First-principles data

Mn2YO6 (space group P-31m), (11-22) slab / DFT-r2SCAN / surface energy γ 1.09 J/m²
Y11Ge10 (space group I4/mmm), (111) surface / DFT-r2SCAN / surface energy γ 1.24 J/m²
KAlTi3O8 (space group Cm), (001) surface / DFT-r2SCAN / surface energy γ 0.94 J/m²
Mn3Ge2 (space group R-3m), (10-11) slab / DFT-r2SCAN / surface energy γ 1.26 J/m²
GaNi3Nb2 (space group P63/mmc), (10-10) slab / DFT-r2SCAN / surface energy γ 2.40 J/m²
Sc5BS4 (space group I4/m), (110) slab / DFT-r2SCAN / surface energy γ 0.92 J/m²
InCu2S3 (space group Cc), (010) slab / r2SCAN+rVV10 / surface energy γ 0.69 J/m²
Ga3Ta5 (space group I4/mcm), (001) slab / DFT-r2SCAN / surface energy γ 2.38 J/m²
AlK3O3 (space group C2/m), (001) slab / DFT-r2SCAN / surface energy γ 0.57 J/m²
InTe (space group I4/mcm), (310) slab / DFT-PBEsol / surface energy γ 0.25 J/m²
YWN2 (space group P-1), (100) surface / r2SCAN+rVV10 / surface energy γ 2.04 J/m²
Na2MgHfP2O12S (space group Cc), (100) slab / DFT-r2SCAN (remark: perhaps lowered by a distortion) / surface energy γ 0.86 J/m²
HfTl2SeS2 (space group P21/m), (001) slab / r2SCAN+rVV10 / surface energy γ 0.26 J/m²
Ga3Co2Sr (space group Cmcm), (100) slab / DFT-r2SCAN / surface energy γ 1.03 J/m²
LaNi5Ge2 (space group Immm), (121) surface, no spin / DFT-r2SCAN / surface energy γ 1.36 J/m²
LaNi2In2 (space group C2/m), (310) surface, no spin / DFT-r2SCAN / surface energy γ 0.94 J/m²
Ca3Ti2O7 (space group Cmc21), (001) surface / DFT-r2SCAN / surface energy γ 1.14 J/m²
Mo4Ta (space group I4/mmm), (107) slab / DFT-r2SCAN / surface energy γ 3.26 J/m²
PtNiGe2 (space group P21/m), (001) slab, spin polarization neglected / DFT-r2SCAN / surface energy γ 1.37 J/m²
Sn4Au4Ba3 (space group Immm), (101) slab / DFT-PBEsol (remark: perhaps lowered by a distortion) / surface energy γ 0.65 J/m²
Cd2SeS (space group R3m), (01-15) slab / r2SCAN+rVV10 (remark: may be polar) / surface energy γ 0.69 J/m²
In3Au3Sr (space group Pmmn), (012) slab / DFT-r2SCAN / surface energy γ 0.76 J/m²
Ga2MgGeN4 (space group I-42m), (102) slab / DFT-r2SCAN / surface energy γ 2.03 J/m²
BaAg6Ge2 (space group P4/mmm), (112) surface / r2SCAN+rVV10 / surface energy γ 0.98 J/m²